Calculated properties

1. InGaZnO4 in the amorphous state, O atom (bonded to 2 In, 1 Ga and 1 Zn; 2.45 Å from the defect) at an O vacancy holding one H (charge -1; as H on metal; the missing O was bonded to 2 In, 1 Ga and 1 Zn; nearest metals In at 2.1 Å, Ga at 2.1 Å, Zn at 2.2 Å, In at 2.3 Å and Zn at 3.3 Å): LAK on r2SCAN geometries (remark: such values missed their lab check; a learned potential made the glass; it may ionize in a larger cell; metals trap two of the electrons, and in HSE06 such forms are almost never as stable as charge +1) quadrupole coupling C_Q of ¹⁷O 2.16 MHz